Computed values

## ScNi4Zn in F-43m, neutral Zn-on-Ni antisite, 24-atom cell
HSE results
DOS within ~0.4 eV of E_F: 0.393 states/eV per atom

## NiY2Ge6 in Pm, no. 6, hafnium dopant on an yttrium site (10-fold site), on 1 of 8 sublattice sites
r2SCAN+SOC results
DOS within ~0.4 eV of E_F: 0.242 states/eV per atom

## ZnTl2F4 (100) surface in I4/mmm, no. 139, thickness t = 6.2 Å
HSE results
theoretical minimum direct energy gap: 3.983 eV

## BaH4O2Br2 in C2/c
HSE results
theoretical maximum gap around the Fermi energy: 5.672 eV
theoretical occupied-unoccupied gap: 5.672 eV